First-principles data

Within LDA, the (0001) facet of AgCu₃O₂ (space group R-3m) (9.4 Å thick) is found to have a theoretical minimum direct band gap of 0.917 eV. The (001) facet of rock salt NaF (space group Fm-3m) (4.7 Å thick) was studied in rSCAN (remark: doubtful: it includes the strain energy of another functional's geometry), where its surface energy per unit area equals 0.38 J/m².